Computed values

1. CsBaAsSe4 (No. 62), (210) face: r2SCAN+rVV10 surface formation energy 0.26 J/m²
2. Y2Te3S2 (Cmcm), (111) surface: DFT (r2SCAN) (remark: perhaps lowered by a distortion) surface formation energy 0.10 J/m²
3. Ag2CdGeS4 (No. 121), (001) face: DFT (r2SCAN) (remark: may be polar) surface formation energy 1.10 J/m²
4. Mg2Mn2Al4Mo3O16 (P63mc), (0001) surface: DFT (r2SCAN) (remark: may be polar) surface formation energy 1.35 J/m²
5. Zr2OsPtSb2 (No. 122), (102) face: DFT (r2SCAN) surface formation energy 1.71 J/m²
6. MgPdSn (No. 62), (201) face: DFT (r2SCAN) surface formation energy 0.98 J/m²
7. Si2B7P7 (No. 160), (20-25) face: DFT (r2SCAN) (remark: may be polar) surface formation energy 1.93 J/m²
8. Nb2Cr2C3 (No. 12), (001) face: DFT (r2SCAN) surface formation energy 2.10 J/m²
9. Cs4Te3S3 (No. 1), (1-21) face: r2SCAN+rVV10 (remark: perhaps lowered by a distortion) surface formation energy 0.30 J/m²
10. TaPo2Te3 (No. 63), (010) face: r2SCAN+rVV10 surface formation energy 0.16 J/m²
11. BaLa2Se2F4 (No. 139), (103) face: DFT (r2SCAN) surface formation energy 0.58 J/m²
12. Mg3W2Mo3N10 (Cmcm), (112) surface: DFT (r2SCAN) surface formation energy 1.38 J/m²